r²SCAN predicts that the (11-20) surface plane of PdVS2 (space group P-6m2) (slab thickness = 6.1 Å) has an electronic density of states near the Fermi level (within about 0.2 eV) of 0.589 states/eV per atom.
HISS predicts that ZnNiCaSr (space group R3m) has an electronic density of states near the Fermi level (within about 0.2 eV) of 0.495 states/eV per atom.
vdW-DF-C09 predicts that the (0001) surface plane of CoRu3 (space group P63/mmc) (slab thickness = 8.3 Å) has an electronic density of states near the Fermi level (within about 0.2 eV) of 1.181 states/eV per atom.
GGA-PBEsol gives Cd5SSe4 (space group Immm) an electronic density of states near the Fermi level (within about 0.2 eV) of 0.296 states/eV per atom.
GGA-PBEsol gives Ru3RhCo3 (space group R3m) an electronic density of states near the Fermi level (within about 0.2 eV) of 1.251 states/eV per atom, a spin polarization around the Fermi energy of -18.33 % and a largest on-site spin moment of 1.531 μ_B.
r²SCAN predicts that the (100) surface of Ti2Bi (space group I4/mmm) (8.1 Å film) has an electronic density of states near the Fermi level (within about 0.2 eV) of 1.431 states/eV per atom.
GGA-PBEsol predicts that a film with its surfaces parallel to the (10-10) planes of PdCrP (around 11 angstroms thick, outermost chromium swapped out for manganese) has an electronic density of states near the Fermi level (within about 0.2 eV) of 0.494 states/eV per atom, a spin polarization around the Fermi energy of -2.32 % and a largest on-site spin moment of 3.524 μ_B.
r²SCAN gives a freestanding sheet of TaPdF6 (space group C2/m) (2-layer stack) an electronic density of states near the Fermi level (within about 0.2 eV) of 0.584 states/eV per atom.
r²SCAN gives the (100) surface plane of Mo5Sc (space group C2/m) (slab thickness = 14.3 Å) an electronic density of states near the Fermi level (within about 0.2 eV) of 0.847 states/eV per atom.
HSE12s gives the (10-11) surface plane of Ag3Sc2Mg2 (space group R-3m) (slab thickness = 8.1 Å) an electronic density of states near the Fermi level (within about 0.2 eV) of 0.541 states/eV per atom.
r²SCAN predicts that the (101) surface of Ti5Mn4Fe (space group P4/mmm) (11.5 Å film) (remark: doubtful) has an electronic density of states near the Fermi level (within about 0.2 eV) of 0.783 states/eV per atom, a spin polarization around the Fermi energy of -53.16 % and a largest on-site spin moment of 4.056 μ_B.
vdW-DF-C09 gives the (101) surface of Cu2P (space group P4/nmm) (12.2 Å film) an electronic density of states near the Fermi level (within about 0.2 eV) of 0.305 states/eV per atom.